Simulation summary

When ReH7C2O5 [P-1] is calculated with DFT-HSE06, the theoretical lowest direct bandgap is 4.83 eV, the theoretical E_gap with SO coupling is 4.72 eV and the theoretical smallest direct gap including spin–orbit coupling (SOC) is 4.78 eV.

We ran DFT-r2SCAN on La4PdGa12 [Im-3m, cubic] and found that its mean atoms-in-molecules (AIM) charge on La is 1.31 e, its mean atoms-in-molecules (AIM) charge on Pd is -0.75 e and its mean atoms-in-molecules (AIM) charge on Ga is -0.37 e.

We ran r²SCAN+rVV10 on C16H22N2O20P4Zn3 [P-1, triclinic] and found that its in-plane electron mass is 30 m_0, its electron density-of-states effective mass is 10 m_0, its CB effective density of states at 300 K is 8.3e+20 per cm³, its energy difference between the first and second conduction bands is 0.02 eV, its effective mass of a hole (m*_h) is 16 m_0 and its in-plane hole effective mass is 18 m_0.

When CaPd3Pt2 [P6/mmm, hexagonal] is calculated with DFT-r2SCAN, the Ca 3d projected DOS at the Fermi level (states/eV per Ca atom) is 0.12, the Pd 4d projected DOS at the Fermi level (states/eV per Pd atom) is 0.85 and the Pt 5d projected DOS at the Fermi level (states/eV per Pt atom) is 0.70.